Calculated properties

formula	space group	functional	result
Al<sub>4</sub>S<sub>2</sub>Te<sub>3</sub>Se	P1	DFT-r2SCAN	average distance from Te to its 3 nearest neighbors 2.648 angstrom
Sn<sub>2</sub>Ge<sub>4</sub>Se<sub>2</sub>Te<sub>3</sub>S	Cm	DFT-PBEsol	average distance from Te to its 3 nearest neighbors 2.843 angstrom; average distance from S to its 3 nearest neighbors 2.585 angstrom
Au6Sb3TeSe2	Cm	DFT-PBEsol	average distance from Te to its 3 nearest neighbors 2.728 angstrom; average distance from Se to its 3 nearest neighbors 2.675 angstrom
Hf<sub>3</sub>STe<sub>2</sub>Se<sub>3</sub>	P1	r2SCAN+D3(BJ)	average distance from Te to its 3 nearest neighbors 2.884 angstrom
Ga<sub>2</sub>TeS	C2/m	HSE06+D3	average distance from Te to its 3 nearest neighbors 2.637 angstrom
Ag<sub>4</sub>Rb<sub>2</sub>Fr<sub>2</sub>TeSe<sub>3</sub>	Cm	DFT-r2SCAN	average distance from Te to its 3 nearest neighbors 2.751 angstrom; average distance from Se to its 3 nearest neighbors 2.662 angstrom
MoTeSe	Cm	r2SCAN+rVV10	average distance from Te to its 3 nearest neighbors 2.712 angstrom
W<sub>2</sub>Ta<sub>2</sub>Se<sub>6</sub>TeS	Cm	r2SCAN+D3(BJ)	average distance from Te to its 3 nearest neighbors 2.743 angstrom; average distance from S to its 3 nearest neighbors 2.418 angstrom